Task: estimate the PBE0-D3(BJ) on r2SCAN+rVV10 geometries result for one Kr atom in amorphous Si4O5N2 network (energetically preferred site in one glass model, centered 3.17 Å from the nearest atom of the unperturbed network, closest approach Kr–O at 3.21 Å) (remark: not checked against measurements; a learned potential made the glass).
Answer: incorporation energy E_inc (free-gas reference, negative means bound) -0.27 eV

Task: estimate the r2SCAN on r2SCAN+rVV10 geometries result for one NH3 molecule in hydrogenated amorphous SiCN with 21 atomic percent hydrogen (simulated as Si46N32C26H28) (energetically preferred site in one glass model, centered 2.33 Å from the nearest atom of the unperturbed network, closest approach N–H at 2.18 Å) (remark: not checked against measurements; the glass is a bond-switching model; for the intact gas, which may also react with the glass).
Answer: incorporation energy E_inc (free-gas reference, negative means bound) -0.47 eV

Task: estimate the DFT (r2SCAN) result for nickel at an interstitial site (Ni(i)) in Mo2N (I41/amd) (remark: not checked against measurements; the host's order may not be its lowest; the perfect host can distort, which makes this less sure; a lower, rearranged form of the interstitial may be missing).
Answer: solution energy of Ni relative to bulk Ni 2.29 eV

Task: estimate the PBEsol on r2SCAN geometries result for a cobalt-on-nitrogen substitution (Co(N)) in ZrN (Fm-3m) (remark: not checked against measurements).
Answer: heat of solution of cobalt (references: bulk Co, N2) 5.27 eV

Q: What does PBEsol on r2SCAN geometries give for interstitial Al in amorphous MgSiO3 (charge state 0, ground-state site in each structural model, averaged over models) (remark: not checked against measurements; a learned potential made the glass; charge or spin leaves the guest in some cells; the glass settled further in some cells)?
A: The solution energy relative to bulk Al is 0.78 eV and the E_sol (ref. free Al atom) is -3.03 eV.

Task: estimate the DFT (r2SCAN) result for interstitial Pt in amorphous WN (initially placed in the largest voids and relaxed, averaged over sites) (remark: not checked against measurements; a learned potential made the glass; the glass settled further at some sites).
Answer: solution energy relative to bulk Pt 0.84 eV

Task: estimate the r2SCAN+rVV10 on r2SCAN geometries result for an extra Ga atom in amorphous SiO2 of ordinary density, built by bond switching (charge +2, Fermi level at mid-gap, mean over cells' lowest sites) (remark: not checked against measurements; the glass is a bond-switching model).
Answer: solution energy relative to bulk Ga 3.82 eV and E_sol (ref. free Ga atom) 0.79 eV

Task: estimate the DD-PBE0 on r2SCAN geometries result for a single Cu interstitial in densified amorphous SiO2 (in charge state +2, E_F = (E_VBM + E_CBM)/2, averaged over the most favourable site per cell) (remark: not checked against measurements; the glass is a bond-switching model).
Answer: E_sol (ref. free Cu atom) -0.13 eV

Task: estimate the optB86b-vdW on r2SCAN geometries result for gold at an interstitial site (Au(i)) in TaC (Fm-3m) (remark: not checked against measurements; it pushes an atom of C off its site).
Answer: solution energy of Au relative to bulk Au 10.09 eV

Q: What does DFT (r2SCAN) give for oxygen at an interstitial site (O(i)) in AlTi2C (P63/mmc) (energetically preferred site, O with 3 Al and 2 Ti neighbors, referenced to O2 gas) (remark: not checked against measurements)?
A: The E_sol (no ZPE) is -4.04 eV and the ZPE-corrected solution energy is -4.02 eV.

Task: estimate the RPBE on rescaled r2SCAN geometries result for B trapped at a vacancy of Ta in TaN (P-6m2) (B next to 2 N, including the vacancy's formation, B taken from α-rhombohedral B, removed Ta referred to the pure element) (remark: not checked against measurements).
Answer: E_sol (no ZPE) 4.58 eV

Q: What does DD-PBE0 on r2SCAN geometries give for an extra Ni atom in hydrogenated amorphous silicon carbonitride (SiCN:H) with 39% H (charge 0, mean over cells' lowest sites) (remark: not checked against measurements; the glass is a bond-switching model)?
A: The E_sol (ref. free Ni atom) is -1.94 eV.

Q: What does DFT (r2SCAN) give for a zinc-on-nickel substitution (Zn(Ni)) in AlNi (Pm-3m) (remark: not checked against measurements)?
A: The heat of solution of zinc (references: bulk Zn and bulk Ni) is 1.41 eV.

Task: estimate the RPBE on rescaled r2SCAN geometries result for chlorine at an interstitial site (Cl(i)) in Al2Cu (I4/mcm) (energetically favored site, chlorine surrounded by 4 Al, supplied by HCl decomposition giving off H2) (remark: not checked against measurements).
Answer: E_sol (no ZPE) 2.25 eV and ZPE-corrected solution energy (ZPE from r2SCAN) 2.24 eV

Task: estimate the RPBE on r2SCAN geometries result for copper at an interstitial site (Cu(i)) in Nb4N3 (I4/mmm) (remark: not checked against measurements).
Answer: solution energy of Cu relative to bulk Cu 2.90 eV

Q: What does DFT (r2SCAN) give for He at a vacancy trap on the Ni sublattice of NiSi (Pnma) (6 Si and 4 Ni around He, counting the energy to form the vacancy, He dissolved from its own gas, removed Ni placed in a pure Ni reservoir) (remark: not checked against measurements)?
A: The E_sol (no ZPE) is 4.30 eV and the ZPE-corrected solution energy is 4.41 eV.

Task: estimate the RPBE on r2SCAN geometries result for a ruthenium-on-titanium substitution (Ru(Ti)) in TiB2 (P6/mmm) (chemical-potential range limited by precipitation of the pure elements or by vacancies forming spontaneously, without other compounds as competing phases) (remark: not checked against measurements; may not be converged with the cell's size).
Answer: heat of solution of bulk ruthenium at the Ti-rich limit 3.75 eV and heat of solution of bulk ruthenium at the B-rich limit 0.65 eV

Task: estimate the rev-vdW-DF2 on r2SCAN+rVV10 geometries result for one Ar atom in amorphous TiO2 (at one cell's lowest site, centred 2.3 Å from the nearest atom of the undisturbed glass, closest contact Ar to O 2.58 Å) (remark: not checked against measurements; a learned potential made the glass).
Answer: incorporation energy E_inc (free-gas reference, negative means bound) 1.28 eV

Q: What does r2SCAN on r2SCAN+rVV10 geometries give for one H2O molecule in amorphous Al3O3N (at one cell's lowest site, centred 1.6 Å from the nearest atom of the undisturbed glass, closest contact H to O 1.52 Å) (remark: not checked against measurements; a learned potential made the glass; bonds of the glass change; for the intact gas, which may also react with the glass)?
A: The incorporation energy E_inc (free-gas reference, negative means bound) is 0.57 eV.

Q: What does r2SCAN+rVV10 give for one Xe atom in organosilicate glass (SiCOH) with one methyl group to each Si (modelled as Si22C22O33H66) (at one cell's lowest site, centred 2.68 Å from the nearest atom of the undisturbed glass, closest contact Xe to H 3.07 Å) (remark: not checked against measurements; the glass is a bond-switching model)?
A: The incorporation energy E_inc (free-gas reference, negative means bound) is -0.28 eV and the ZPE correction to E_sol is 0.01 eV.

Q: What does DFT (r2SCAN) give for nickel at an interstitial site (Ni(i)) in MoSi2 (I4/mmm) (remark: not checked against measurements; may not be converged with the cell's size)?
A: The solution energy of Ni relative to bulk Ni is 1.68 eV.

Task: estimate the r2SCAN+rVV10 on r2SCAN geometries result for an extra Ru atom in organosilicate glass (SiCOH), CH2 bridge fraction 25% (in charge state +2, E_F = (E_VBM + E_CBM)/2, averaged over the most favourable site per cell) (remark: not checked against measurements; the glass is a bond-switching model).
Answer: solution energy relative to bulk Ru 7.46 eV and E_sol (ref. free Ru atom) 0.79 eV

Task: estimate the DD-PBE0 on r2SCAN geometries result for interstitial Mo in a-SiCN:H with 39 at.% H (in charge state +1, E_F = (E_VBM + E_CBM)/2, averaged over the most favourable site per cell) (remark: not checked against measurements; the glass is a bond-switching model; the glass settled further in some cells).
Answer: E_sol (ref. free Mo atom) -1.72 eV

Q: What does r2SCAN+rVV10 give for one He atom in amorphous SiO2 network (energetically preferred site in one glass model, centered 3.05 Å from the nearest atom of the unperturbed network, closest approach He–O at 3.06 Å) (remark: not checked against measurements; a learned potential made the glass)?
A: The incorporation energy E_inc (free-gas reference, negative means bound) is -0.04 eV and the ZPE correction to E_sol is 0.02 eV.